- Bi$_2$Sb$_2$Te$_3$ (R$\bar{3}$m), (11$\bar{2}$0) slab, 8.7 Å thin film: PBEsol+D3(BJ) (remark: doubtful: it includes the strain energy of another functional's geometry) E$_{surf}$ 0.71 J/m^2
- FeCoPtNi (I$\bar{4}$m2), (1 0 0) slab, 5.5 Å thin film: GGA-PBEsol E$_{surf}$ 2.66 J/m^2
- Fe2NiB (Pnma), (100) surface, 7.9 Å film: GGA-PBEsol E$_{surf}$ 3.39 J/m^2
- Pb$_2$CdSnSe$_4$ (R3m), (11$\bar{2}$0) slab, 4.2 Å thin film: SG4 (remark: doubtful: it includes the strain energy of another functional's geometry) E$_{surf}$ 0.21 J/m^2
- Mg2ScZn (P4mm), (110) surface, 17.8 Å film: HSE (remark: doubtful: it includes the strain energy of another functional's geometry) E$_{surf}$ 0.92 J/m^2
- BaWN$_3$ (C2/m), (0 1 0) slab, 7.7 Å thin film: r²SCAN E$_{surf}$ 0.74 J/m^2
- Cu2In (Cmcm), (001) surface, 6.4 Å film: r²SCAN+D4 E$_{surf}$ 1.21 J/m^2
- SnSi$_3$C (Imm2), (0 1 0) slab, 7.5 Å thin film: GGA-PBEsol E$_{surf}$ 1.40 J/m^2